Calculations on ZrTiGeSi3 (C222) with r²SCAN+D3(BJ)-ATM yield an average volume per atom of 15.6 A^3/atom.
With r2SCAN meta-GGA, we obtain for S on the Sb site (site 6 of 6) in AlGa3In2Sb6 (P3m1) (on 1 of 18 sublattice sites) a calculated highest occupied to lowest unoccupied eigenvalue gap of 0.000 eV.
With rSCAN, we obtain for NaYS2 (sodium yttrium sulfide) (R-3m) (remark: doubtful: it includes the strain energy of another functional's geometry) an enthalpy of formation of -2.16 eV atom⁻¹.
With PBE+D3(BJ), we obtain for a 2D form of MgI2O6 (P3) (1L) (remark: doubtful) an enthalpy of formation of -0.72 eV atom⁻¹.
With HSE06@PBE, we obtain for the (11-20) face of GaInN2 (P3m1) (d_slab = 8.4 Å) an E_vac − E_CBM of 4.43 eV.
Calculations on the (001) surface of WMo2 (Fmmm) (13.3 Å film) with DFT (PBEsol) yield an average nearest-neighbor distance of 2.669 Å, a geometric slab thickness excluding atomic radii of 10.94 Å and a closest atom–atom distance of 2.645 Å.
With r2SCAN meta-GGA, we obtain for the (110) face of tetragonal lanthanum orthovanadate (d_slab = 5.3 Å) an average nearest-neighbor distance of 1.825 Å, a geometric slab thickness excluding atomic radii of 4.512 Å and a closest atom–atom distance of 1.684 Å.
Calculations on AlGa3Y4N8 (Pm) with DFT (PBE) yield an average volume per atom of 15.1 A^3/atom.
With DFT (PBE), we obtain for the (11-20) face of In2CO (P3m1) (d_slab = 5.5 Å) (remark: doubtful) a work function of 4.71 eV.
Calculations on NaAsH6 (R-3m) with DFT (PBE) yield an average DOS within approximately ±0.4 eV of the Fermi level of 0.060 states/eV per atom.
Calculations on W substituting for Ti (next to 2 C and 1 N) in Ti4CN (Cmmm) (1 in 16) with DFT (PBE) yield an average DOS within approximately ±0.4 eV of the Fermi level of 0.524 states/eV per atom.
Calculations on the (11-20) face of wurtzite aluminium antimonide (P63mc) (d_slab = 10.9 Å) with rSCAN yield an E_vac − E_CBM of 3.85 eV. In experiments on AlSb (zincblende, F-43m), the electron affinity is 3.6 eV (300 K).
With DFT (PBE), we obtain for a neutral B interstitial in Hf5CN4 (R-3m) (vs. pure elements, 30 atoms/cell) an E_form of 3.95 eV.
With r²SCAN+rVV10, we obtain for Pb on the Al site (site 2 of 3) in Al3GaO6 (R3) (on 1 of 12 sublattice sites) a net spin magnetisation per cell of 1 μ_B and a maximum local spin moment of 0.248 μ_B.
With SCAN, we obtain for the (010) face of B3SbAs2 (Imm2) (d_slab = 5.2 Å) a calculated bandgap of 0.00 eV.
With PET-OMat-S (machine-learned potential), we obtain for AlGa2In3N6 (Cm) a polycrystalline shear modulus in the Voigt-Reuss-Hill approximation of 74.80 GPa and an E_VRH of 190.9 GPa.